Calculated properties

formula	symmetry	case	functional	remark	result	measured
TiTa2WN4	P3m1	Nb atom occupying a Ta lattice site (NbTa) (site 1 of 2), 1 out of 8	DFT (PBEsol)	-	density of states within about 0.4 eV of the Fermi level 0.253 states/eV per atom	-
Mg3PtGa3Ge2	P-62m	-	DFT (PBEsol)	-	bulk modulus 80 GPa	-
L12 Fe3Ga	Pm-3m	Li substituting for Fe, 1 in 24	PBEsol+DMFT	-	largest lasting moment of a d shell in the paramagnet 1.706 μB; largest instantaneous moment of a d shell 2.280 μB	-
MnFe2Pd2Ni7	P-4m2	Pt atom occupying a Pd lattice site (PtPd), 1 out of 8	DFT (r2SCAN)	-	substitution energy -0.57 eV	-
TaNbCo3Al3	P4mm	Ru atom occupying a Co lattice site (RuCo) (next to 4 Al, 4 Co and 4 Ta), 1 out of 12	r2SCAN+rVV10	doubtful: it includes the strain energy of another functional's geometry	substitution energy -0.91 eV	-
Hf3Te2	I4/mmm	-	MS-B86bl	-	density of states within about 0.4 eV of the Fermi level 0.586 states/eV per atom	-
SiBiTe3	R-3	isolated sheet, 2 monolayers	HSE06+D3	-	cleavage energy 0.21 J/m²	-
Mo2VSe5Te	Cm	-	rev-vdW-DF2	-	formation energy -0.61 eV per atom	-
Y6GaTe5	C2/m	-	PET-OMat-S (machine-learned potential)	-	formation energy -1.28 eV per atom	-
Sn6Te2Se3	C2	-	DFT (r2SCAN)	-	formation energy -0.19 eV per atom	-
Mn2RhSe4	P1	-	DFT (PBEsol)	-	density of states within about 0.4 eV of the Fermi level 0.614 states/eV per atom; spin polarisation near the Fermi level 11.99 %; largest spin moment on one atom 3.128 μB	-
PdPtGe	I-4m2	(100) surface plane, 7.9 Å thick	DFT (PBEsol)	-	work function 4.96 eV	-
BaZn2Sb2	Pnma	(010) surface plane, 6.7 Å thick	DFT (PBEsol)	-	theoretical smallest direct gap 0.660 eV	-
BaSrAu2As2	I-4m2	-	hybrid DFT (HSE06)	-	theoretical band gap 0.00 eV	-
RbKNaSb	F-43m	(110) surface plane, 5.8 Å thick	HISS	-	theoretical band gap 0.61 eV	-
Sc5Co4Ga	P4/mmm	(101) surface plane, 9.2 Å thick	DFT (r2SCAN)	-	theoretical band gap 0.00 eV	-
Mg2In3	R-3m	(0001) surface plane, 12.2 Å thick	HISS	-	work function 4.25 eV	-
ZrIrCuAl	F-43m	-	DFT (PBEsol)	-	formation energy -0.64 eV per atom	-
TaNb3Au8	Immm	-	hybrid DFT (HSE06)	-	formation energy -0.12 eV per atom	-
Zr5C4N	Immm	neutral N-on-C antisite (NC) (site 1 of 2), 30-atom cell, μi = μi(pure element)	PET-MAD-S 1.6 (machine-learned potential)	-	formation energy -2.11 eV	-
SnS2	R-3m	Hf atom occupying a Sn lattice site (HfSn) (site 2 of 2), 1 out of 12	MS0	-	theoretical widest gap near the Fermi level 1.219 eV; theoretical gap between filled and empty levels 1.219 eV	SnS2 (P-3m1): band gap = 2.28 eV (single crystal, p-type, halogen-free vapor transport, 5% excess sulfur)
CaMnFeGe2	I-4m2	(100) surface, 7.7 Å film	DFT (PBEsol)	-	mean distance to the nearest neighbour 2.470 Å; distance between the film's outermost nuclei 6.130 Å; shortest distance between two atoms 2.323 Å	-
TiTaMn	I4mm	(110) surface plane, 10.7 Å thick	DFT (PBEsol)	-	surface energy 2.53 J/m²	-
Mg4Au2Sn	R-3m	(0001) surface plane, 7.7 Å thick	DFT (r2SCAN)	-	work function 3.29 eV	-
Ba2AgCu	P-1	neutral C interstitial, 32-atom cell	DFT (PBEsol)	-	density of states within about 0.4 eV of the Fermi level 0.710 states/eV per atom	-
KAgRuF6	P312	neutral interstitial K (K_i), 27-atom cell, μi = μi(pure element)	r2SCAN+D3(BJ)	doubtful: it includes the strain energy of another functional's geometry	formation energy -3.25 eV	-
TaIr2Cu	P4/mmm	neutral Ta-on-Cu antisite (TaCu), supercell of 32 atoms	HISS	-	density of states within about 0.4 eV of the Fermi level 0.286 states/eV per atom	-
RhNiP	P4/nmm	(100) surface plane, 3.5 Å thick	r2SCAN+rVV10	-	density of states within about 0.2 eV of the Fermi level 0.422 states/eV per atom	-
Ti13Si3	Pmm2	neutral Si vacancy (site 1 of 3), 32-atom cell	DFT (r2SCAN)	-	density of states within about 0.4 eV of the Fermi level 0.964 states/eV per atom	-
Bi3Te2S	P-3m1	Ti substituting for Bi (next to 3 Bi), 1 in 18	r2SCAN+D3(BJ)	-	substitution energy 1.20 eV	-
Ge4Si3C3	Cm	neutral Ge vacancy (VGe) (next to 1 C), supercell of 30 atoms	MS2	doubtful: the moment doesn't fit the electron count, so bands are partly filled on this k-mesh	net spin moment of the cell 0.672 μB; largest spin moment on one atom 0.183 μB	-
PdSnSe2	-	(11-20) film, about 8 Å thick (on the ordered crystal's own axes), with Pb for the outermost Sn	DFT (r2SCAN)	-	work function 4.27 eV	-